DFT results

hexagonal Ta₂NbN₃ (10-10) (P-62m) (t_film = 13.5 Å) was studied in PBEsol, where its mean distance to the nearest neighbour equals 2.046 Å, its distance between the film's outermost nuclei equals 12.55 Å and its shortest distance between two atoms equals 1.961 Å.